DFT results

According to HISS, Si on Hf's site next to W on Hf's site in monoclinic HfO2 [P21/c] (net spin 2 μB at charge 0 and 1 μB at charge -1, in a metastable form at charge 0) (remark: may be a broken-symmetry spin state; this method missed its lab check) has a transition level above valence band (0/-1) of 4.17 eV and a transition level below conduction band (0/-1) of 2.40 eV. At the DFT-r2SCAN level, Lomer edge dislocation with an Au interstitial in silicon [Fd-3m, cubic] (Burgers vector 1/2⟨110⟩, line along ⟨110⟩, glide plane (001), core structure: 5/7 ring, one defect per 15.4 Å of line) (remark: the crystal between the cell's cores is strongly sheared) shows a distance from Au to its nearest atom (at the core, charge 0) of 2.51 Å, a Löwdin charge of Au (at the core, charge 0) of 0.63 e, a Hirshfeld moment of Au (at the core, charge 0) of 0.07 μB, a distance of its best site from the core's centre (charge 0) of 2.5 Å and an excess Voronoi volume of its best site in the clean core (charge 0) of 12.8 %. According to rev-vdW-DF2, a 4-atom Sn cluster on bare GaAs(110) (lowest form found, unreacted with the surface) (remark: the same calculation in r2SCAN+rVV10 missed its lab check; the flat form isn't level) has a binding energy per atom against isolated adatoms (positive if bound) of 0.32 eV, an energy to detach one atom as an isolated adatom of 0.56 eV and an energy to split into adsorbed clusters of 2 and 2 atoms of 0.53 eV. At the DFT-r2SCAN level, an O atom (bonded to 2 Ga and 1 Zn; 1.98 Å from the defect) at an O vacancy (charge +2; the missing O was bonded to 2 Ga and 1 Zn; nearest metals Ga at 1.8 Å, Zn at 2.5 Å, Ga at 2.6 Å, Ga at 2.7 Å and Ga at 3.4 Å) in Ga-Zn-O in the amorphous phase (Ga:Zn at. ratio 1:1) (remark: such values missed their lab check; a learned potential made the glass; includes a lasting rearrangement of the glass) shows a quadrupole coupling C_Q of ¹⁷O of 5.74 MHz and a field-gradient asymmetry η of 0.32. According to r²SCAN+rVV10, an isolated slab with 6 metal-atom layers built from bulk P21/c Hf0.5Zr0.5O2 in the (-111) orientation (Hf and Zr in alternate planes, bare, doped with 1 Ce for Hf per 44 Å² cell, dopants in the middle layers) (remark: not checked against measurements) has a mean change on doping in the bond vectors of cation layer 1 (counted from the surface, mean of both faces) of 0.01 Å, a mean change on doping in the bond vectors of cation layer 2 (counted from the surface, mean of both faces) of 0.02 Å and a mean change on doping in the bond vectors of cation layer 3 (counted from the surface, mean of both faces) of 0.07 Å. According to DFT-HSE06, the (Hf_Al + Sc_Al) complex in aluminum nitride (charge 0, spin 1/2, about C1 symmetry, nucleus: Hf with 4 N at 2.02 to 2.09 Å, part of the defect, 3.02 Å from the atom with the most spin) has a net spin on the atom (in its Voronoi cell) of 0.273 electrons, a net s spin on the atom (in its PAW sphere) of 0.003 electrons, a net p spin on the atom (in its PAW sphere) of 0.014 electrons and a net d spin on the atom (in its PAW sphere) of 0.146 electrons. At the PW6B95-D3(BJ)//ωB97X-D3(BJ) level, the gas-phase protolysis Ir(acac)(cod) + (CH3)2NNH2 → Ir(CH3N(CH3)NH)(cod) + Hacac (Hacac: acetylacetone (enol), acac: acetylacetonate, cod: 1,5-cyclooctadiene) (remark: the same calculation in ωB97M-V missed its lab check on transition metals' reaction enthalpies) shows a reaction enthalpy at 298 K of 97.7 kJ/mol. At the HSE06-D3(BJ)//r²SCAN+rVV10 level, the etch reaction PdCl2(s) + HBr(g) → PdClBr(g) + HCl(g) of periodic bulk crystal of PdCl2 [Pnnm] (remark: only r2SCAN+rVV10 has a lab check's verdict; another spin state is close in energy) shows an overall reaction energy per atom removed of 2.77 eV. At the DFT-r2SCAN level, an O vacancy with added H near the interface of orthorhombic Hf0.5Zr0.5O2(100) on amorphous SiO2 (offset 3.0 Å from interface no. 1 toward the interior of the orthorhombic Hf0.5Zr0.5O2) (remark: one site in one model; the passivant doesn't stay bonded at the defect; a nearby site is lower; a lower state of another sort isn't counted; its depth differs with its charge; the same calculation in HSE06 missed its lab check) shows a transition level above valence band of orthorhombic Hf0.5Zr0.5O2 (+3/+1) of 2.12 eV. According to B2GP-PLYP-D3(BJ)//ωB97X-D3(BJ), the gas-phase ion-pair formation e⁻ + VH(vinyl)3 → V(vinyl)3⁺ (rearranged) + H⁻ + e⁻ (remark: not checked against measurements) has a thermochemical threshold energy at 0 K of 7.75 eV. According to RPBE, Pt-doped Σ13 (510)[001] symmetric tilt grain boundary in bcc Mo (area per solute atom of 0.76 nm²) (remark: only its sign in r2SCAN was checked against measurements) has a Rice-Wang change in the work of separation per solute atom (negative if embrittling) (solute at its most stable site on either fracture surface) of -0.99 eV. At the r²SCAN+rVV10 on rescaled rev-vdW-DF2 geometries level, outward diffusion of O at the ferromagnetic Co(0001) surface (the most weakly bound atom of an adsorbed layer of 4.2 O atoms/nm² (2 per cell), with the others left on the surface, from its most stable site 2.15 to 4.3 Å deep to that up to 2.15 Å deep) (remark: not checked against measurements; a lower route may have been missed) shows an overall barrier (without zero-point energy) of 1.50 eV. According to DFT-PBEsol, chemical (antisite) disorder in trinickel silicide [Pm-3m, cubic] (Bragg–Williams order parameter 0.74, with 1 for perfect order and 0 for complete disorder, initialized ferromagnetically) has a density of states at the Fermi level of 0.64 states/(eV atom) and an energy above the perfect crystal of 0.095 eV/atom. According to ωB97M-V/SMD//B3LYP-D4, the aqueous reaction in which H2O2 combined with HCl oxidizes the silicon–silicon bond of Si(SiH3)3-SiH3 (a molecular model of silicon) (microsolvated by 3 additional waters, 1 M etchant with its components preassociated, oxidation in a single step) (remark: this method missed its lab check; the change with temperature is unreliable) has a Gibbs energy barrier at 80 °C (largest rise from the reactants or any minimum reached first) of 138.3 kJ/mol and a log10 of the Eyring rate per bond in s⁻¹ (80 °C, 1 mol/L of preassociated etchant) of -7.6. At the rev-vdW-DF2 level, the reaction Mo(PF3)2* → Mo(PF3)* + PF3* on Si-terminated Mo5Si3(110) (remark: this method puts whole depositions too far uphill; a ligand is bound by another atom than usual) shows a reaction energy (each species adsorbed separately) of 0.35 eV. At the LAK on r²SCAN geometries level, an O atom (bonded to 1 In and 3 Ga; 2.31 Å from the defect) at an O vacancy (charge +2; the missing O was bonded to 1 In and 2 Ga; nearest metals Ga at 2.1 Å, Ga at 2.3 Å, In at 2.4 Å, Ga at 3.1 Å and Ga at 3.2 Å) in amorphous In-Ga oxide (In:Ga = 1:5) (remark: such values missed their lab check; a learned potential made the glass; includes a lasting rearrangement of the glass) shows a quadrupole coupling C_Q of ¹⁷O of 4.30 MHz.